Simulation summary

Crystal	System	Theory	Remark	Result
clean (110) face of InSb	reaction Ga(CH3)3(g) → Ga(CH3)2* + CH3* (dissociative adsorption; Ga(CH3)2 goes to the Sb atom and CH3 to the In atom) at two bonded surface atoms (bare In and bare Sb), slab model with a 1.80 nm² lateral cell	r²SCAN+rVV10	-	d(Ga–Sb) at the TS (bond formed) 2.66 Å; d(C–In) at the TS (bond formed) 2.26 Å; d(Ga–C) at the TS (bond cleaved) 2.69 Å; νi(TS), lower bound 46 cm-1
amorphous-phase Zr2Al2O7	one Ar atom	r²SCAN on r²SCAN+rVV10 geometries	not checked against measurements; a learned potential made the glass; in some cells a lower path may be missing, or one of the path's saddles is unconfirmed, so the barrier may be too low	median percolation barrier for permeation through 5 glass cells, each measured from the free gas 5.85 eV; migration barrier from the lowest-energy site to the highest saddle point on the most favorable path through the glass, median across 5 simulation cells 4.16 eV